First-principles data

| Crystal | Symmetry | Case | Theory | Surface energy γ [J m-2] |
|---|---|---|---|---|
| (0001)-oriented Al5Co2 surface | P63/mmc | ISPIN = 1 | DFT (r2SCAN) | 1.59 |
| (11-20)-oriented AgLaMg surface | P-62m | - | DFT (r2SCAN) | 0.90 |
| Ta2Ge | Pnma | (210) surface | DFT (r2SCAN) | 2.09 |
| (0 0 1)-oriented Ba24O40RuSn7 surface | C2 | - | DFT (r2SCAN) | 0.68 |
| (3 1 1)-oriented MoTi3V surface | C2/m | - | DFT (r2SCAN) | 2.16 |
| (1 2 0)-oriented CI3Th2 surface | Pbcn | - | r²SCAN+D4 | 0.15 |
| (1 0 0)-oriented La4Si3 surface | I-43d | - | DFT (PBEsol) | 0.96 |
| (3 1 0)-oriented Ca2InN4P surface | I-4 | - | DFT (r2SCAN) | 1.33 |